{"compound": "titanium(III) nitride (TiN)", "space_group": "No. 225", "system": "open step edge running parallel to [112̄] on Ti-terminated (111) terraces, unreconstructed, one layer high, from the vicinal (375) surface with terraces 7.4 Å wide, lowest-energy edge termination in PBEsol at midway chemical potentials, whose least coordinated atom is Ti with 3 neighbours, with 1 more N atom per period than the crystal and its terraces would have", "method": "PBEsol", "remark": "such dipoles came out smaller than the few measured ones", "step-induced dipole moment μ per edge repeat (μ > 0 lowers the work function) [D]": 0.870}
{"compound": "cobalt metal (Co)", "space_group": "No. 194", "system": "surface step with line direction [0001] on the (101̄0) plane, unreconstructed, terrace ending in a close pair of planes, one layer high, from the vicinal (3-1-20) surface with terraces 6.1 Å wide, second lowest-energy edge termination in PBEsol, whose least coordinated atom is Co with 5 neighbours", "method": "LDA on rescaled PBEsol geometries", "remark": "such dipoles came out smaller than the few measured ones", "step-induced dipole moment μ per edge repeat (μ > 0 lowers the work function) [D]": 0.319}